DFT results

When BaSb2O6 (P4/mmm) (ε_biax = -1% in the (001) plane) is calculated with DFT-HSE06 (remark: without LO-TO splitting), the highest zone-center phonon is 945 cm⁻¹. We ran DFT-PBEsol on HfBa2S4 (I4/mmm) (ε_biax = -1.5% in the (001) plane) and found that its lowest optical phonon at the zone centre (negative if imaginary) is 17.11 cm⁻¹. We ran DFT-PBEsol on InNb4GeN2 (P-6m2) and found that its density of states within about 0.2 eV of the Fermi level is 0.468 states/eV per atom, its shear modulus (Hill average) is 85.30 GPa, its Young's modulus (Hill average) is 222.6 GPa, its elastic constant C11 is 269.3 GPa, its elastic constant C12 is 135.7 GPa and its elastic constant C13 is 152.6 GPa. We ran DFT-r2SCAN on Ga2CuPd (P4/mmm) and found that its density of states within about 0.2 eV of the Fermi level is 0.210 states/eV per atom, its mean Fermi velocity is 11.33 10⁵ m/s, its Drude plasma energy (mean over directions) is 7.600 eV, its Drude plasma energy (in the basal plane) is 7.505 eV, its Drude plasma energy (along c) is 7.785 eV and its resistivity times mean free path, ρλ (mean over directions) is 10.56 10⁻¹⁶ Ω m². When Pt2Hf2Ca (I4/mmm) is calculated with HSEsol, the calculated band gap is 0.00 eV. We ran DFT (LDA) on Ga2AuLa3 (P4/mmm) (ε_biax = -2.25% in the (001) plane) and found that its density of states within about 0.2 eV of the Fermi level is 0.929 states/eV per atom, its energy relative to the unstrained cell is 4.278 meV/atom and its mean in-plane stress, positive in tension is -0.701 GPa. When ordered Sc2Se1.75S1.25 (C2) is calculated with DFT-PBEsol, the electron effective mass is 0.38 electron masses. We ran DFT-HSE06 on K2NaH2F (Cm) and found that its calculated smallest direct gap is 4.631 eV. When Zn2RbCsP2 (P-3m1) is calculated with DFT-PBEsol, the volume is 26.3 Å³ per atom. We ran r2SCAN+D3(BJ)-ATM on Lu2Ba3O7 (I4/mmm) (ε_biax = +1% in the (110) plane) and found that its density of states within about 0.4 eV of the Fermi level is 0.894 states/eV per atom, its energy relative to the unstrained cell is 2.130 meV/atom and its mean in-plane stress, positive in tension is 1.846 GPa. When Mg2CdZnSe4 (P-4m2) is calculated with DFT-r2SCAN, the density is 4.333 g/cm³, the mean distance to the nearest neighbour is 2.545 Å, the lattice constant a is 4.182 Å, the lattice constant c is 11.88 Å and the mean distance from the Se site to its 4 nearest neighbours is 2.566 Å. We ran MACE-MPA-0 (machine-learned potential) on CdZn3Au4La2 (C222) and found that its formation energy is -0.55 eV per atom. When NbTa3Si2 (Fmm2) (on the lattice of HfTa3Si2) is calculated with DFT-PBEsol, the density of states within about 0.2 eV of the Fermi level is 0.599 states/eV per atom and the resistivity times mean free path, ρλ (mean over directions) is 18.57 10⁻¹⁶ Ω m². Experiment gives Al4C3 (R-3m) a refractive index of 2.7 (hexagonal, at 589 nm). We ran DFT-r2SCAN on rhombohedral Al4C3 (R-3m) and found that its lowest optical phonon at the zone centre (negative if imaginary) is 179.6 cm⁻¹, its mean electronic relative permittivity is 7.239, its long-wavelength refractive index (mean over directions) is 2.691 and its birefringence (extraordinary less ordinary index) is 0.201. When Cu3AsTe4 (P-43m) (at 0.5 GPa) is calculated with DFT-HSE06, the density of states within about 0.2 eV of the Fermi level is 0.223 states/eV per atom. When IrSbP (P2_1/c) is calculated with DFT-r2SCAN (remark: doubtful), the hole mass (harmonic mean over directions) is 0.319 m_e. We ran DFT-r2SCAN on B2PN (P-4m2) and found that its hole mass (harmonic mean over directions) is 0.276 m_e. We ran HSE03 on InGa3BBi5 (R3m) and found that its volume is 31.1 Å³ per atom. We ran HISS on MoGeP (P4/nmm) and found that its volume is 14.6 Å³ per atom. We ran PET-OMAD-S (machine-learned potential) on Li3PS4 (I-42m) and found that its formation energy is -0.95 eV per atom. When TeSe2 (C2) (-0.75% biaxial strain in the (010) plane) is calculated with DFT (LDA) (remark: doubtful: it relaxed to a cell whose proportions differ from the given one's by over 8%), the calculated band gap is 0.08 eV. When YNa2KCl6 (R3) is calculated with PET-OMAD-S (machine-learned potential), the bulk modulus is 19 GPa. When CoSb2-type IrN2 ([010] axis strained by +2.4%, remaining dimensions unchanged) is calculated with DFT-PBEsol, the lowest optical phonon at the zone centre (negative if imaginary) is 171.9 cm⁻¹. When Al2ZnY3 (P4/mmm) is calculated with DFT-PBEsol, the bulk modulus is 68 GPa. We ran PET-MAD-S 1.6 (machine-learned potential) on CaSrF2 (R-3m) and found that its elastic constant C44 is 28.88 GPa, its Poisson's ratio (Hill average) is 0.247, its longitudinal speed of sound in a polycrystal is 5.168 km/s, its transverse speed of sound in a polycrystal is 2.997 km/s and its elastic Debye temperature is 354.4 K. When Ti4RhAu7 (C2/m) is calculated with DFT-PBEsol, the bulk modulus is 170 GPa. We ran rev-vdW-DF2 on Ta4Pd5Au (Cmmm) and found that its density of states within about 0.2 eV of the Fermi level is 0.621 states/eV per atom. When SnNiCdSe4 (I-4) is calculated with DFT-HSE06 (remark: not the ground state), the magnetic moment is 0.29 μB per atom. We ran PET-MAD-S 1.6 (machine-learned potential) on Sn7Ge3Si2 (P3m1) and found that its volume is 29.5 Å³ per atom. When Al2Ga2InAs5 (I-4m2) (under uniaxial strain of +3% in the [110] direction) is calculated with DFT-PBEsol (remark: without LO-TO splitting), the highest zone-center phonon is 366 cm⁻¹. We ran DFT-PBEsol on ordered Mg0.25Cd0.75Te (P-4m2) and found that its lowest optical phonon at the zone centre (negative if imaginary) is 31.82 cm⁻¹. When YSc2Rh3 (P4/mmm) is calculated with PET-OMAD-S (machine-learned potential), the volume is 17.2 Å³ per atom.